DFT results

r2SCAN gives Ca3La2Rh2 (C2/m) an average volume of calcium atoms by Bader partitioning of 20.9 Å³, an average volume of lanthanum atoms by Bader partitioning of 34.5 Å³ and an average volume of rhodium atoms by Bader partitioning of 40.6 Å³.

r2SCAN+rVV10 gives Rb2P2S6 (Immm) an average volume of rubidium atoms by Bader partitioning of 27.2 Å³, an average volume of phosphorus atoms by Bader partitioning of 10.2 Å³ and an average volume of sulfur atoms by Bader partitioning of 31.8 Å³.

r2SCAN gives La3Mg3Ru2 (C2/m) an average volume of lanthanum atoms by Bader partitioning of 27.0 Å³, an average volume of magnesium atoms by Bader partitioning of 19.9 Å³ and an average volume of ruthenium atoms by Bader partitioning of 33.1 Å³.

r2SCAN+rVV10 gives C3H9Cl3GaSb (Pnma) an average volume of gallium atoms by Bader partitioning of 12.7 Å³, an average volume of antimony atoms by Bader partitioning of 22.5 Å³, an average volume of carbon atoms by Bader partitioning of 13.8 Å³, an average volume of hydrogen atoms by Bader partitioning of 6.6 Å³ and an average volume of chlorine atoms by Bader partitioning of 33.5 Å³.

r2SCAN+U gives Rb2LiMoF6 (Fm-3m) an average volume of rubidium atoms by Bader partitioning of 22.3 Å³, an average volume of lithium atoms by Bader partitioning of 3.2 Å³, an average volume of molybdenum atoms by Bader partitioning of 12.2 Å³ and an average volume of fluorine atoms by Bader partitioning of 14.2 Å³.

r2SCAN predicts that CeIrH3 (Cmcm) has an average volume of cerium atoms by Bader partitioning of 18.4 Å³, an average volume of iridium atoms by Bader partitioning of 20.8 Å³ and an average volume of hydrogen atoms by Bader partitioning of 5.6 Å³.

r2SCAN gives Ti4AlSi7 (I-4m2) an average volume of titanium atoms by Bader partitioning of 10.0 Å³, an average volume of aluminum atoms by Bader partitioning of 8.8 Å³ and an average volume of silicon atoms by Bader partitioning of 17.6 Å³.

r2SCAN gives YCoRu (Imma) an average volume of yttrium atoms by Bader partitioning of 14.5 Å³, an average volume of cobalt atoms by Bader partitioning of 15.4 Å³ and an average volume of ruthenium atoms by Bader partitioning of 20.4 Å³.

r2SCAN+U gives KMnGeF5 (C2/c) an average volume of potassium atoms by Bader partitioning of 19.2 Å³, an average volume of manganese atoms by Bader partitioning of 10.4 Å³, an average volume of germanium atoms by Bader partitioning of 16.8 Å³ and an average volume of fluorine atoms by Bader partitioning of 16.4 Å³.

r2SCAN+rVV10 predicts that PHF4 (P21/c) has an average volume of phosphorus atoms by Bader partitioning of 3.4 Å³, an average volume of hydrogen atoms by Bader partitioning of 7.3 Å³ and an average volume of fluorine atoms by Bader partitioning of 14.9 Å³.

r2SCAN predicts that TiNbSn (Cmcm) has an average volume of titanium atoms by Bader partitioning of 12.7 Å³, an average volume of niobium atoms by Bader partitioning of 18.5 Å³ and an average volume of tin atoms by Bader partitioning of 24.8 Å³.

r2SCAN+U predicts that Na3NpCl6 (R-3) has an average volume of sodium atoms by Bader partitioning of 9.5 Å³, an average volume of neptunium atoms by Bader partitioning of 21.4 Å³ and an average volume of chlorine atoms by Bader partitioning of 36.6 Å³.

r2SCAN gives Zr2FeP (P2_1/m) an average volume of zirconium atoms by Bader partitioning of 14.9 Å³, an average volume of iron atoms by Bader partitioning of 18.1 Å³ and an average volume of phosphorus atoms by Bader partitioning of 20.6 Å³.

r2SCAN+rVV10 gives K2AgPbCl5 (Cmc21) an average volume of potassium atoms by Bader partitioning of 20.9 Å³, an average volume of silver atoms by Bader partitioning of 22.6 Å³, an average volume of lead atoms by Bader partitioning of 24.0 Å³ and an average volume of chlorine atoms by Bader partitioning of 31.7 Å³.

r2SCAN gives Rb2NaAl3F12 (P2_1/m) an average volume of rubidium atoms by Bader partitioning of 26.6 Å³, an average volume of sodium atoms by Bader partitioning of 7.9 Å³, an average volume of aluminum atoms by Bader partitioning of 3.0 Å³ and an average volume of fluorine atoms by Bader partitioning of 14.3 Å³.

r2SCAN+rVV10 gives Hg3HfS2Cl6 (P21/c) an average volume of mercury atoms by Bader partitioning of 23.1 Å³, an average volume of hafnium atoms by Bader partitioning of 11.4 Å³, an average volume of sulfur atoms by Bader partitioning of 24.7 Å³ and an average volume of chlorine atoms by Bader partitioning of 29.4 Å³.

r2SCAN predicts that Ni2Pd8Al (C2/m) has an average volume of nickel atoms by Bader partitioning of 11.1 Å³, an average volume of palladium atoms by Bader partitioning of 15.8 Å³ and an average volume of aluminum atoms by Bader partitioning of 6.8 Å³.

r2SCAN predicts that Ca8Ir2Cu (Cm) has an average volume of calcium atoms by Bader partitioning of 19.3 Å³, an average volume of iridium atoms by Bader partitioning of 59.4 Å³ and an average volume of copper atoms by Bader partitioning of 51.3 Å³.

r2SCAN gives MgPt6Sb (P4/mmm) an average volume of magnesium atoms by Bader partitioning of 5.0 Å³, an average volume of platinum atoms by Bader partitioning of 17.8 Å³ and an average volume of antimony atoms by Bader partitioning of 14.8 Å³.

r2SCAN gives Ta2C (Pbcn) an average volume of tantalum atoms by Bader partitioning of 15.0 Å³ and an average volume of carbon atoms by Bader partitioning of 11.3 Å³.

r2SCAN predicts that ScRhCuZn (F-43m) has an average volume of scandium atoms by Bader partitioning of 9.9 Å³, an average volume of rhodium atoms by Bader partitioning of 20.6 Å³, an average volume of copper atoms by Bader partitioning of 15.0 Å³ and an average volume of zinc atoms by Bader partitioning of 13.4 Å³.

r2SCAN predicts that La7CoAu2 (C2/c) has an average volume of lanthanum atoms by Bader partitioning of 28.1 Å³, an average volume of cobalt atoms by Bader partitioning of 23.7 Å³ and an average volume of gold atoms by Bader partitioning of 35.4 Å³.

r2SCAN gives Na2Cr2O7 (P-1) an average volume of sodium atoms by Bader partitioning of 8.9 Å³, an average volume of chromium atoms by Bader partitioning of 7.2 Å³ and an average volume of oxygen atoms by Bader partitioning of 17.6 Å³.

r2SCAN gives LaAu10Bi (Pmmm) an average volume of lanthanum atoms by Bader partitioning of 22.1 Å³, an average volume of gold atoms by Bader partitioning of 20.2 Å³ and an average volume of bismuth atoms by Bader partitioning of 27.6 Å³.

r2SCAN gives LaO2 (P-1) an average volume of lanthanum atoms by Bader partitioning of 19.2 Å³ and an average volume of oxygen atoms by Bader partitioning of 15.0 Å³.

r2SCAN predicts that LiYSiO4 (Pnma) has an average volume of lithium atoms by Bader partitioning of 3.3 Å³, an average volume of yttrium atoms by Bader partitioning of 12.7 Å³, an average volume of silicon atoms by Bader partitioning of 2.8 Å³ and an average volume of oxygen atoms by Bader partitioning of 16.2 Å³.

r2SCAN gives OsGe2 (C2/m) an average volume of osmium atoms by Bader partitioning of 18.2 Å³ and an average volume of germanium atoms by Bader partitioning of 14.5 Å³.

r2SCAN gives BaMg2Ga4Al (R-3m) an average volume of barium atoms by Bader partitioning of 30.2 Å³, an average volume of magnesium atoms by Bader partitioning of 8.2 Å³, an average volume of gallium atoms by Bader partitioning of 29.7 Å³ and an average volume of aluminum atoms by Bader partitioning of 15.5 Å³.

r2SCAN predicts that ordered Ag2Ga0.5Al0.5 (P-1) has an average volume of silver atoms by Bader partitioning of 18.0 Å³, an average volume of gallium atoms by Bader partitioning of 16.0 Å³ and an average volume of aluminum atoms by Bader partitioning of 11.9 Å³.

r2SCAN+rVV10 predicts that Ca5In2Bi6 (Pbam) has an average volume of calcium atoms by Bader partitioning of 15.6 Å³, an average volume of indium atoms by Bader partitioning of 28.1 Å³ and an average volume of bismuth atoms by Bader partitioning of 46.0 Å³.

r2SCAN+U predicts that RbFe(SeO3)(SeO4) (R-3m) has an average volume of rubidium atoms by Bader partitioning of 26.9 Å³, an average volume of iron atoms by Bader partitioning of 7.6 Å³, an average volume of selenium atoms by Bader partitioning of 11.6 Å³ and an average volume of oxygen atoms by Bader partitioning of 16.3 Å³.

r2SCAN gives Sr4Cu3Au (Pmm2) an average volume of strontium atoms by Bader partitioning of 23.2 Å³, an average volume of copper atoms by Bader partitioning of 32.2 Å³ and an average volume of gold atoms by Bader partitioning of 38.8 Å³.